H–I bond scission in adsorbed HI to give adatoms on oxygen-precovered Ru(0001) (11.8 O atoms/nm²), 1.02 nm² cell
functional: r2SCAN+rVV10//rev-vdW-DF2
remark: the same calculation in rev-vdW-DF2 missed its lab check on clean surfaces' barriers; any barrier to entering the layer is left out; the saddle is mainly another motion than the bond's breaking
energy of the activated complex relative to the reactant in the gas phase: -0.48 eV

the reaction Al(N(CH3)2)3* → Al(N(CH3)2)2* + N(CH3)2* on Al-terminated RuAl(100) precovered with 1.9 PF3 per nm², 1.61 nm² cell
functional: optB88-vdW//rev-vdW-DF2
remark: the same calculation in rev-vdW-DF2 missed its lab check on clean surfaces' barriers; only an estimate, as no saddle converged; a reactant or product has no intact minimum
energy of the activated complex relative to the reactant in the gas phase: -2.19 eV
TS energy shift, covered minus clean surface, gas-referenced: 0.08 eV

reaction SiH3CH3* → CH3* + SiH3* on Si-terminated TaSi2(10-12) precovered with 7.9 CH3 per nm², 1.53 nm² cell
functional: RPBE//rev-vdW-DF2
remark: the layer has a lower arrangement that the search missed; the barrier may be too high, as the path starts above the reactants' lowest state; the surface itself rearranges; counts from the reactant's rearranged layer; the top may be too high, as its layer is in a higher form than the reactant's; further bonds break past the saddle
energy of the activated complex relative to the reactant in the gas phase: 3.26 eV

splitting of adsorbed TaI5 into adsorbed TaI4 and one iodine adatom on Al-terminated Al3Ta(110) with aluminum predeposited at an areal density of 17.2 atoms/nm², 1.4 nm² cell
functional: r2SCAN+rVV10//rev-vdW-DF2
remark: the same calculation in rev-vdW-DF2 missed its lab check on clean surfaces' barriers; the top lies below the separated reactants or products
energy of the activated complex relative to the reactant in the gas phase: -2.03 eV
TS energy shift, covered minus clean surface, gas-referenced: 0.49 eV

the reaction Co(iPr-amd)2* → Co(CH3CH(CH3)NC(CH3)NC(CH3)CH3)(iPr-amd)* + H* on Co/Si-terminated CoSi(100) precovered with 1.9 N(CH3)2 per nm², 1.56 nm² cell, iPr-amd: N,N'-diisopropylacetamidinate
functional: RPBE//rev-vdW-DF2
remark: the barrier may be far too high, as the path may not begin at the reactant's lowest pose; may be bound too weakly, as this method favours another spin
energy of the activated complex relative to the reactant in the gas phase: 4.79 eV
TS energy shift, covered minus clean surface, gas-referenced: 4.21 eV

reaction AlH3(N(CH3)3)* → AlH2(N(CH3)3)* + H* on Rh(111) precovered with 2.5 Me-amd per nm², 1.57 nm² cell, Me-amd: N,N'-dimethylacetamidinate
functional: rev-vdW-DF2
remark: this method missed its lab check on clean surfaces' barriers
energy of the activated complex relative to the reactant in the gas phase: -3.09 eV

SiH2I2* scission to SiH2I* + I* on Si-terminated RhSi (011) (MnP structure type, axis convention b < a < c) precovered by 10.1 F nm⁻², 1.58 nm² cell
functional: optB88-vdW//rev-vdW-DF2
remark: the same calculation in rev-vdW-DF2 missed its lab check on clean surfaces' barriers; the layer has a lower arrangement that the search missed; the barrier may be too high, as the path starts above the reactants' lowest state; the surface itself rearranges; counts from the reactant's rearranged layer; the top may be too high, as its layer is in a higher form than the reactant's; may include a further rebuilding of the surface
energy of the activated complex relative to the reactant in the gas phase: 1.77 eV

elementary step SiBr3I* → SiBr2I* + Br* on the Si-terminated (210) surface of HfSi (cell with b < c < a)
functional: optB88-vdW//rev-vdW-DF2
remark: the same calculation in rev-vdW-DF2 missed its lab check; a lower path, on which other bonds change too, may exist; the barrier may be too low, as DFT didn't follow the whole path; it probably has a faster way to split
energy of the activated complex relative to the reactant in the gas phase: -2.42 eV

the reaction NH3* → NH2* + H* on Mo(321) precovered with 7.2 Cl per nm², 1.11 nm² cell
functional: optB88-vdW//rev-vdW-DF2
remark: the same calculation in rev-vdW-DF2 missed its lab check on clean surfaces' barriers; any barrier to entering the layer is left out
energy of the activated complex relative to the reactant in the gas phase: -0.11 eV

dissociation of adsorbed Si3H8 into SiH3SiH2SiH2* and H* on Si-terminated MoSi2(112) (tetragonal phase) bearing 9.7 CO per nm², 1.24 nm² cell
functional: optB88-vdW//rev-vdW-DF2
remark: the same calculation in rev-vdW-DF2 missed its lab check on clean surfaces' barriers; the layer has a lower arrangement that the search missed; the surface itself rearranges; counts from the reactant's rearranged layer; the top may be too high, as its layer is in a higher form than the reactant's; may include a further rebuilding of the surface; any barrier to entering the layer is left out; the top lies below the separated reactants or products
energy of the activated complex relative to the reactant in the gas phase: 0.12 eV

reaction Ni(CH2CHCH2)(Cp)* → Ni(CH2CHCH2)* + (Cp)* on Ni/Si-terminated NiSi(111) precovered with 3.5 CH3 per nm², 1.16 nm² cell
functional: r2SCAN+rVV10//rev-vdW-DF2
remark: the same calculation in rev-vdW-DF2 missed its lab check on clean surfaces' barriers; the barrier may be far too high, as the path may not begin at the reactant's lowest pose; the layer rearranges into a higher form than its reference, and a lower one may exist
energy of the activated complex relative to the reactant in the gas phase: -0.56 eV

surface reaction H2(ad) → 2 H(ad) on Ir(111) with coadsorbed NH (7.8 nm⁻²), 1.03 nm² cell
functional: RPBE//rev-vdW-DF2
remark: the layer has a lower arrangement that the search missed; the barrier may be too high, as the path starts above the reactants' lowest state; counts from the reactant's rearranged layer; the top may be too high, as its layer is in a higher form than the reactant's; the saddle is mainly another motion than the bond's breaking
energy of the activated complex relative to the reactant in the gas phase: 0.60 eV